DFT results

- Zr2CO in P4/mmm, tetragonal: HISS+SOC theoretical band gap 0.0 eV
- Al4Se3STe2 in C2: HSE06 hybrid DFT theoretical band gap 1.7 eV
- Cd2Si2P3Sb in C2: evGW0@r2SCAN theoretical band gap 1.4 eV
- Rh5CuAl4 in P4/mmm, tetragonal: r2SCAN meta-GGA theoretical band gap 0.0 eV
- Cd3PFI2 in Pm: HSE06 hybrid DFT theoretical band gap 1.6 eV
- SrInAlSe4 in P4/nbm, tetragonal: TASK theoretical band gap 2.6 eV
- La4Y2O9 in P3m1, trigonal: HSE06 hybrid DFT theoretical band gap 5.4 eV
- Ga2AlP3 in P3m1, trigonal, -1% (0001) biaxial strain: PBEsol+D3(BJ) theoretical band gap 1.3 eV
- CdHg2In3Sb3Se3 in Cm, monoclinic, in the CdHg2In3Sb3S3 lattice: HSE06 hybrid DFT theoretical band gap 0.2 eV
- In4As2NP in Cm, monoclinic, at 2 GPa: DFT (PBEsol) theoretical band gap 0.0 eV
- BiSAt in P21/m, +4.5% uniaxial strain along [100]: HSE06+D3(BJ) theoretical band gap 1.9 eV
- Cu3Ag in I4/mmm, on the lattice of Cu3In: HSE06 hybrid DFT theoretical band gap 0.0 eV
- magnesium tetraphosphide in P2_1/c, monoclinic, at 10 GPa: r2SCAN meta-GGA theoretical band gap 0.4 eV
- Ni6Au3Zn2Cu in C2/m, monoclinic: HSE06 hybrid DFT (remark: doubtful: the cell isn't fully relaxed) theoretical band gap 0.0 eV
- Na2YSbO4 in P2/m: optB86b-vdW theoretical band gap 1.5 eV
- ordered Ga0.5Al0.5Sb in P2/m, monoclinic: HSE06 hybrid DFT theoretical band gap 0.4 eV